Task: estimate the r2SCAN meta-GGA result for the ordered Mg0.25Cd0.75Se (2 1 0) surface in P-43m.
Answer: surface energy γ 0.5 J m⁻²

Task: estimate the r2SCAN meta-GGA result for the Ga1 O6 Te1 Y1 (10-10) surface in P-31c.
Answer: surface energy γ 1.3 J m⁻²

Task: estimate the r2SCAN+rVV10 result for the Ba3 Bi2 Cd2 Sb2 (2 0 -1) surface in C2/m.
Answer: surface energy γ 0.5 J m⁻²

Task: estimate the r2SCAN meta-GGA result for the Tl3 Y2 (1 0 0) surface in P4/m.
Answer: surface energy γ 0.8 J m⁻²

Q: What does r2SCAN meta-GGA give for the In5 Pd2 Sc4 (2 0 -1) surface in P2/m?
A: The surface energy γ is 1.2 J m⁻².

Q: What does r2SCAN meta-GGA give for the (100) surface of CrTaO4 in I41md?
A: The surface energy γ is 1.1 J m⁻².

Q: What does r2SCAN meta-GGA give for the C15 CaPd2 (2 1 0) surface?
A: The surface energy γ is 1.3 J m⁻².

Task: estimate the r2SCAN meta-GGA result for the CaFe4Sb12 skutterudite (1 0 0) surface.
Answer: surface energy γ 0.7 J m⁻²

Q: What does r2SCAN meta-GGA give for the In2 Pd8 Sb1 (1 0 0) surface in P4/mmm?
A: The surface energy γ is 1.4 J m⁻².

Task: estimate the r2SCAN meta-GGA result for the In1 Ni6 Sc12 (1 1 0) surface in Im-3.
Answer: surface energy γ 1.4 J m⁻²

Q: What does r2SCAN meta-GGA give for the C6 U1 Zr5 (1 3 1) surface in C2/m?
A: The surface energy γ is 1.6 J m⁻².

Task: estimate the r2SCAN meta-GGA result for the ordered Mn5Ge1.5Si1.5 (10-10) surface in P-62m.
Answer: surface energy γ 1.6 J m⁻²

Task: estimate the r2SCAN+rVV10 result for the Cu3 S3 Sb1 (0 0 1) surface in P212121.
Answer: surface energy γ 0.6 J m⁻²

Task: estimate the r2SCAN meta-GGA result for the Cs3 P7 (2 1 0) surface in P41.
Answer: surface energy γ 0.2 J m⁻²

Task: estimate the r2SCAN meta-GGA result for the Ag2 Ge1 Mg1 S4 (0 0 1) surface in I-4.
Answer: surface energy γ 0.6 J m⁻²

Task: estimate the r2SCAN meta-GGA result for the (301) surface of Zr5Al3 in I4/mcm.
Answer: surface energy γ 1.9 J m⁻²